DFT results

According to PBEsol, the (100) surface of orthorhombic VFePt2 (No. 59) (thickness t = 4.3 Å) (remark: doubtful) has a work function of 5.07 eV.

According to HSE06, Mg on the Bi site (next to 6 Te) in trigonal Bi3Te2S (No. 164) (1 out of 18) (remark: doubtful: it includes the strain energy of another functional's geometry) has an energy of substitution of -1.50 eV.

At the AM05 level, a (11-20) film of HgSnBi2 (slab thickness ca. 9 Å, Miller indices {110} in the underlying cubic lattice, Cd substitution at the outermost Hg positions) shows a calculated VBM–CBM gap of 0.00 eV.

At the OFR2 level, monoclinic Sc6N5 (No. 12) shows a formation energy of -2.01 eV per atom.

At the HSE06 level, the (100) surface of tetragonal Li2TlAsS4 (No. 121) (thickness t = 16.5 Å) shows a calculated smallest direct gap of 2.476 eV.

According to PET-OMAD-S (machine-learned potential), a neutral P-on-Ga antisite (site 2 of 3) in InGa3P3As (R3m) (32-atom cell, from the pure elements) has an E_f of 2.08 eV.

According to rev-vdW-DF2, Hg on the In site in rhombohedral InSb3SeTe5 (No. 160) (1 out of 4) has a N(E) within ~0.4 eV of EF of 0.237 states/eV per atom.

At the MS-PBEl level, a neutral Zn-site vacancy (next to 3 Al and 9 Zn) in hexagonal Zn4Al3 (No. 176) (28-atom host supercell) shows a N(E) within ~0.4 eV of EF of 0.344 states/eV per atom.

At the PBEsol level, ScPd2Zn3 (P6/mmm) shows a N(E) within ~0.4 eV of EF of 0.542 states/eV per atom.

At the HSE06 level, hexagonal KLaCdF6 (No. 174) (remark: doubtful) shows an orientationally averaged effective hole mass (harmonic average) of 6.876 mₑ.

According to HISS, tetragonal Hg2SiTe4 (No. 121) has a conduction-band effective mass of 0.14 mₑ.

At the HSE06 level, the (100) surface of AgZn4 (C2/m) (11.8 Å film) (remark: doubtful: it includes the strain energy of another functional's geometry) shows a surface energy of 0.67 J m⁻².